First-principles data

crystal & space group & case & method & remark & result \\
\hline
β-Ga2O3 & C2/m & Ca on Ga's site next to a vacancy of O, on the Ga site with 6 O neighbours at a mean 2.00 Å and the O site with 3 Ga neighbours at a mean 1.87 Å, net spin 1 μB at charge 0 and 0 μB at charge -1, in a metastable form at charge 0 & HSE06 & one charge is never the lowest (negative U); such values missed their lab check & relaxation energy (charge 0, from the geometry of charge -1) 1.30 eV; Huang Rhys factor (charge 0, from the geometry of charge -1) 46; effective phonon energy (charge 0, along the 0/-1 configuration coordinate) 23 meV; relaxation energy (charge -1, from the geometry of charge 0) 1.48 eV; Huang Rhys factor (charge -1, from the geometry of charge 0) 42; effective phonon energy (charge -1, along the 0/-1 configuration coordinate) 31 meV \\
zinc-blende GaAs & - & H_i–As_Ga center, total spin moment of 1 μB in the 0 charge state and 0 μB in the -1 charge state & DD-r²SCAN & one charge is never the lowest (negative U); such values missed their lab check & relaxation energy (charge 0, from the geometry of charge -1) 0.10 eV; Huang Rhys factor (charge 0, from the geometry of charge -1) 4.8; effective phonon energy (charge 0, along the 0/-1 configuration coordinate) 20 meV; relaxation energy (charge -1, from the geometry of charge 0) 0.11 eV; Huang Rhys factor (charge -1, from the geometry of charge 0) 4.8; effective phonon energy (charge -1, along the 0/-1 configuration coordinate) 21 meV \\
hexagonal GaN & - & Va_N–As_N center, net magnetization 0 μB (q = +1), 1 μB (q = 0), metastable geometry for q = +1 & HISS & such values missed their lab check & relaxation energy (charge +1, from the geometry of charge 0) 0.86 eV; Huang Rhys factor (charge +1, from the geometry of charge 0) 31; effective phonon energy (charge +1, along the +1/0 configuration coordinate) 24 meV; relaxation energy (charge 0, from the geometry of charge +1) 0.83 eV; Huang Rhys factor (charge 0, from the geometry of charge +1) 29; effective phonon energy (charge 0, along the +1/0 configuration coordinate) 25 meV \\
4H-SiC & - & complex of a vacant C site and a vanadium substitutional on Si, on h-site C and h-site Si, spin moment 1 μB for charge +2 and 2 μB for charge +1, metastable state at charge +2 & HISS & such values missed their lab check & relaxation energy (charge +2, from the geometry of charge +1) 0.37 eV; Huang Rhys factor (charge +2, from the geometry of charge +1) 5.9; effective phonon energy (charge +2, along the +2/+1 configuration coordinate) 55 meV; relaxation energy (charge +1, from the geometry of charge +2) 0.39 eV; Huang Rhys factor (charge +1, from the geometry of charge +2) 6.2; effective phonon energy (charge +1, along the +2/+1 configuration coordinate) 55 meV \\